Computed values

Crystal	Space group	Case	Method	Remark	Result
CoFe3Pt2	P4/mmm, No. 123	-	MGGAC	-	N(E) within ~0.2 eV of EF 0.476 states/eV per atom; spin polarisation of the electronic states near the Fermi level -48.32 %; maximum local spin moment 3.260 Bohr magnetons
Ag3In2	P-3m1	-	PBEsol	-	N(E) within ~0.2 eV of EF 0.262 states/eV per atom; isotropically averaged Drude plasma energy 6.534 eV; basal-plane Drude plasma energy ħω_p 6.670 eV; c-axis Drude plasma frequency 6.253 eV; product of resistivity and electron mean free path, averaged over directions 13.59 10⁻¹⁶ Ω m²; bulk resistivity × MFP, basal plane 13.03 10⁻¹⁶ Ω m²
GaTi5	Cmmm, No. 65	+2% uniaxial strain along [001]	PBEsol	-	N(E) within ~0.2 eV of EF 1.276 states/eV per atom; energy relative to the unstrained structure 1.682 meV/atom; σ_uniaxial (tensile > 0) 1.519 GPa
CoGaPtZn	F-43m, No. 216	-	HSE06	not the ground state	N(E) within ~0.2 eV of EF 0.265 states/eV per atom; spin polarisation of the electronic states near the Fermi level -9.48 %; maximum local spin moment 1.850 Bohr magnetons
AgCu	Pm-3m, No. 221	-	mTASK	-	N(E) within ~0.2 eV of EF 0.258 states/eV per atom; avg. Fermi velocity vF 14.19 10⁵ m/s
NiRhSi4	R-3m, No. 166	-	PBEsol	-	N(E) within ~0.2 eV of EF 0.190 states/eV per atom; Voigt–Reuss–Hill shear modulus 47.05 GPa; Young's modulus E in the Hill approximation 129.2 GPa; C11 236.5 GPa; C12 136.7 GPa; C13 128.6 GPa
TiAl3-type InPd3	I4/mmm, No. 139	-1% biaxial strain in the (110) plane	LDA	-	N(E) within ~0.2 eV of EF 0.410 states/eV per atom; avg. Fermi velocity vF 6.355 10⁵ m/s; energy relative to the unstrained structure 2.205 meV/atom; average in-plane stress (tensile positive) -2.326 GPa
gamma-CMo	P-6m2, No. 187	-1% biaxial strain in the (0001) plane	WC+SOC	-	N(E) within ~0.2 eV of EF 0.211 states/eV per atom; avg. Fermi velocity vF 5.595 10⁵ m/s
Ag2CaIn	Fm-3m, No. 225	-	r2SCAN-L	-	N(E) within ~0.2 eV of EF 0.437 states/eV per atom; avg. Fermi velocity vF 7.985 10⁵ m/s
Co7Ti	Fm-3m, No. 225	on the lattice of TiRh7	PBEsol	doubtful	N(E) within ~0.2 eV of EF 1.295 states/eV per atom; spin polarisation of the electronic states near the Fermi level -79.43 %; maximum local spin moment 2.002 Bohr magnetons
HfO3Y2	I4/mmm, No. 139	-	r2SCAN	-	N(E) within ~0.2 eV of EF 0.327 states/eV per atom; isotropically averaged Drude plasma energy 5.483 eV; basal-plane Drude plasma energy ħω_p 6.509 eV; c-axis Drude plasma frequency 2.335 eV; product of resistivity and electron mean free path, averaged over directions 12.53 10⁻¹⁶ Ω m²; bulk resistivity × MFP, basal plane 9.246 10⁻¹⁶ Ω m²
CuSi	Immm, No. 71	at 10 GPa	AM05	-	N(E) within ~0.2 eV of EF 0.246 states/eV per atom
Al4As2InN3	I-4m2, No. 119	-	PBEsol	-	N(E) within ~0.2 eV of EF 0.102 states/eV per atom; Voigt–Reuss–Hill shear modulus 43.29 GPa; Young's modulus E in the Hill approximation 116.0 GPa; C11 188.8 GPa; C12 95.86 GPa; C13 99.29 GPa
AsGePZn	R3m, No. 160	-	PBEsol	-	N(E) within ~0.2 eV of EF 0.082 states/eV per atom; Voigt–Reuss–Hill shear modulus 37.13 GPa; Young's modulus E in the Hill approximation 94.75 GPa; C11 132.7 GPa; C12 57.95 GPa; C13 30.62 GPa
NiCu2Sn4	C2/m	+2% uniaxial strain along [001]	LDA	-	N(E) within ~0.2 eV of EF 0.371 states/eV per atom; energy relative to the unstrained structure 2.457 meV/atom; σ_uniaxial (tensile > 0) 1.986 GPa
Ni2TeY2	P-6m2, No. 187	+1% biaxial strain in the (0001) plane	AM05	-	N(E) within ~0.2 eV of EF 1.203 states/eV per atom
NbPdSi	P63/mmc	-	HSE06	-	N(E) within ~0.2 eV of EF 0.313 states/eV per atom; Voigt–Reuss–Hill shear modulus 71.23 GPa; Young's modulus E in the Hill approximation 191.8 GPa; C11 328.8 GPa; C12 188.8 GPa; C13 143.2 GPa
Cu3Li	Pm-3m, No. 221	+3.6% shear strain between [110] and [001]	HSE06	doubtful	N(E) within ~0.2 eV of EF 0.305 states/eV per atom; avg. Fermi velocity vF 9.085 10⁵ m/s
Mo3Ti	Cmcm, No. 63	-	MS1	-	N(E) within ~0.2 eV of EF 0.720 states/eV per atom
MoPt2-type Ni2V	-	+2% uniaxial strain along [001]	PBEsol	-	N(E) within ~0.2 eV of EF 0.849 states/eV per atom; avg. Fermi velocity vF 3.436 10⁵ m/s; energy relative to the unstrained structure 3.688 meV/atom; σ_uniaxial (tensile > 0) 5.307 GPa
TaS2	R-3m	-	vdW-DF3-opt1	-	N(E) within ~0.2 eV of EF 0.506 states/eV per atom; avg. Fermi velocity vF 5.153 10⁵ m/s
In2Rh2Sn	P-3m1, No. 164	+1.5% biaxial strain in the (0001) plane	BLYP	-	N(E) within ~0.2 eV of EF 0.705 states/eV per atom; energy relative to the unstrained structure 3.418 meV/atom; average in-plane stress (tensile positive) 1.813 GPa
MgNiO2	I41/amd, No. 141	-	AM05	not the ground state	N(E) within ~0.2 eV of EF 0.435 states/eV per atom; spin polarisation of the electronic states near the Fermi level 8.70 %; maximum local spin moment 0.923 Bohr magnetons
CMgNiRh2	P4/mmm, No. 123	-	PBEsol	-	N(E) within ~0.2 eV of EF 0.253 states/eV per atom; Voigt–Reuss–Hill shear modulus 101.9 GPa; Young's modulus E in the Hill approximation 264.1 GPa; C11 421.9 GPa; C12 133.2 GPa; C13 121.5 GPa
B4GaMo	P6/mmm, No. 191	-	OFR2	doubtful: it relaxed to a cell whose proportions differ from the given one's by over 8%	N(E) within ~0.2 eV of EF 0.286 states/eV per atom
NiPd2Zn	Fm-3m, No. 225	-	HSE06	-	N(E) within ~0.2 eV of EF 0.563 states/eV per atom; spin polarisation of the electronic states near the Fermi level -79.27 %; C11 141.4 GPa; C12 191.1 GPa; C44 41.10 GPa; maximum local spin moment 1.074 Bohr magnetons
Nb2Pd3	Immm	-	LDA	-	N(E) within ~0.2 eV of EF 0.723 states/eV per atom
1T-SiTe2	-	-	LDA	-	N(E) within ~0.2 eV of EF 0.467 states/eV per atom; avg. Fermi velocity vF 5.756 10⁵ m/s
Mo3TaW2	P4mm, No. 99	-	r2SCAN	-	N(E) within ~0.2 eV of EF 0.463 states/eV per atom; isotropically averaged Drude plasma energy 6.991 eV; basal-plane Drude plasma energy ħω_p 7.099 eV; c-axis Drude plasma frequency 6.771 eV; product of resistivity and electron mean free path, averaged over directions 8.827 10⁻¹⁶ Ω m²; bulk resistivity × MFP, basal plane 8.751 10⁻¹⁶ Ω m²
AlBNP	Pmm2, No. 25	-	LDA	-	N(E) within ~0.2 eV of EF 0.160 states/eV per atom; avg. Fermi velocity vF 8.749 10⁵ m/s
AlCa2Mg3	R-3m, No. 166	-	PBEsol	-	N(E) within ~0.2 eV of EF 0.644 states/eV per atom; isotropically averaged Drude plasma energy 4.785 eV; basal-plane Drude plasma energy ħω_p 4.419 eV; c-axis Drude plasma frequency 5.444 eV; product of resistivity and electron mean free path, averaged over directions 13.48 10⁻¹⁶ Ω m²; bulk resistivity × MFP, basal plane 15.00 10⁻¹⁶ Ω m²
AuVZr	P4/nmm, No. 129	at 2.5 GPa	PBEsol	-	N(E) within ~0.2 eV of EF 1.032 states/eV per atom